First-principles data

[DFT (PBEsol)] zinc-blende InSb in F-43m, +1% biaxial strain in the (001) plane: density ρ = 5.617 g/cc, average nearest-neighbor distance ⟨d_NN⟩ = 2.832 Å, smallest first-neighbour distance of indium = 2.832 Å, longest In bond length in the first coordination shell = 2.832 Å, lattice strain Δd/d_0 of the (001) planes = -1.137 %; vs expt.: unstrained InSb (F-43m): density 5.775 g/cm³ (298 K)
[DFT (PBE)] Ti₂PbBaO₆ in Pmm2: density ρ = 6.347 g/cc, average nearest-neighbor distance ⟨d_NN⟩ = 2.026 Å, lattice parameter a = 3.907 Å, cell parameter along the b axis = 7.801 Å